Calculations on HfTiAl2 (P4/mmm) (+3% shear strain between [001] and [110]) with WC+SOC yield a mean density of states in a window of roughly ±0.2 eV centred on E_F of 0.840 states/eV per atom and an average Fermi velocity of 3.924 10⁵ m/s.
With r2SCAN+rVV10, we obtain for MgGa₃O (Pm-3m, No. 221) a mean density of states in a window of roughly ±0.2 eV centred on E_F of 0.408 states/eV per atom.
With LDA (VWN), we obtain for Ti₂Ge (I4/mmm, No. 139) a mean density of states in a window of roughly ±0.2 eV centred on E_F of 0.971 states/eV per atom.
With LDA (VWN), we obtain for CrNbC₂ (Pmm2, No. 25) a mean density of states in a window of roughly ±0.2 eV centred on E_F of 0.798 states/eV per atom and an average Fermi velocity of 2.599 10⁵ m/s.
Calculations on Ag₃Pd (I4/mmm, No. 139) with r2SCAN+rVV10 yield a mean density of states in a window of roughly ±0.2 eV centred on E_F of 0.262 states/eV per atom and an average Fermi velocity of 11.17 10⁵ m/s.
With GGA-PBEsol, we obtain for YAl (Cmcm, No. 63) a mean density of states in a window of roughly ±0.2 eV centred on E_F of 1.165 states/eV per atom, an average Fermi velocity of 2.633 10⁵ m/s, a free-carrier plasma energy averaged over all directions of 3.846 eV and a ρ_0λ averaged over transport directions of 13.25 10⁻¹⁶ Ω m².
Calculations on K₃ZnF₆ (P-1, No. 2) (+1.5% isotropic strain within the (001) plane) with r²SCAN (remark: doubtful: a missing or small moment may come from starting with too little spin, or none) yield a mean density of states in a window of roughly ±0.2 eV centred on E_F of 1.008 states/eV per atom.
Calculations on Ge₂SSeTe₂ (P3m1, No. 156) with r2SCAN+rVV10 yield a mean density of states in a window of roughly ±0.2 eV centred on E_F of 0.568 states/eV per atom.
With DFT-LDA, we obtain for ordered Hf₀.₅Ti₀.₅Au (P4mm, No. 99) (-2.25% biaxial strain in (001), no Poisson relaxation) a mean density of states in a window of roughly ±0.2 eV centred on E_F of 0.509 states/eV per atom, an average Fermi velocity of 4.509 10⁵ m/s, an energy difference ΔE with respect to the unstrained lattice of 21.89 meV per atom and a mean in-plane stress (negative in compression) of -9.864 GPa.
With WC, we obtain for Co₂FePd₅ (I4/mmm, No. 139) a mean density of states in a window of roughly ±0.2 eV centred on E_F of 0.974 states/eV per atom, a spin polarization near the Fermi level of -71.66 % and a maximum site-projected spin moment of 3.236 μ_B.
With SCAN+rVV10, we obtain for 2H-niobium diselenide (P6₃/mmc, No. 194) (sheared by +3% between the [1-100] and [0001] axes) a mean density of states in a window of roughly ±0.2 eV centred on E_F of 0.913 states/eV per atom, an energy difference ΔE with respect to the unstrained lattice of 0.416 meV per atom and a shear stress τ of 0.208 GPa.
With DFT-LDA, we obtain for MgY₂ScC (P4/mmm, No. 123) a mean density of states in a window of roughly ±0.2 eV centred on E_F of 1.022 states/eV per atom.
Calculations on NiAs-type PtSn (P63/mmc) (-0.75% biaxial strain in the (0001) plane) with HSE yield a mean density of states in a window of roughly ±0.2 eV centred on E_F of 0.298 states/eV per atom, an average Fermi velocity of 12.65 10⁵ m/s, an energy difference ΔE with respect to the unstrained lattice of 2.188 meV per atom and a mean in-plane stress (negative in compression) of -2.097 GPa.
Calculations on TiAuIn2 (P4/mmm) (-1.2% uniaxial strain along [001]) with WC yield a mean density of states in a window of roughly ±0.2 eV centred on E_F of 0.541 states/eV per atom and an average Fermi velocity of 4.321 10⁵ m/s.
Calculations on TaSi (I41/amd) with MS2 yield a mean density of states in a window of roughly ±0.2 eV centred on E_F of 0.682 states/eV per atom and an average Fermi velocity of 4.843 10⁵ m/s.
With DFT-LDA, we obtain for WC-type NbN (P-6m2) (at 7.5 GPa) a mean density of states in a window of roughly ±0.2 eV centred on E_F of 0.128 states/eV per atom.
Calculations on V₄ZnAlC₂ (P-6m2, No. 187) (cell parameters taken from V₄AuAlC₂) with HSE yield a mean density of states in a window of roughly ±0.2 eV centred on E_F of 0.443 states/eV per atom.
Calculations on Ti₂Sn (P6₃/mmc, No. 194) (at 8 GPa) with r²SCAN (remark: doubtful: the average over energy may be far from the value at the Fermi level itself, and can even change the other way) yield a mean density of states in a window of roughly ±0.2 eV centred on E_F of 0.417 states/eV per atom.
Calculations on Au₅Sn (R32, No. 155) (at 10 GPa) with HSE yield a mean density of states in a window of roughly ±0.2 eV centred on E_F of 0.195 states/eV per atom.
Calculations on Ti₃Al (trititanium aluminide) (Pmmn, No. 59) with TM yield a mean density of states in a window of roughly ±0.2 eV centred on E_F of 0.903 states/eV per atom.
Calculations on ZrGe₂ (zirconium digermanide) (P6₂22, No. 180) with WC yield a mean density of states in a window of roughly ±0.2 eV centred on E_F of 0.432 states/eV per atom.
Calculations on Ni₃Zn₃Ge (R-3m, No. 166) with HISS (remark: doubtful) yield a mean density of states in a window of roughly ±0.2 eV centred on E_F of 0.290 states/eV per atom.
Calculations on ZrNi₆Al (P4/mmm, No. 123) (+1.5% isotropic strain within the (110) plane) with HSE yield a mean density of states in a window of roughly ±0.2 eV centred on E_F of 0.491 states/eV per atom, an energy difference ΔE with respect to the unstrained lattice of 5.509 meV per atom and a mean in-plane stress (negative in compression) of 4.862 GPa.
With r2SCAN+SOC, we obtain for Ti₂Al₂CN (Imm2, No. 44) a mean density of states in a window of roughly ±0.2 eV centred on E_F of 0.471 states/eV per atom.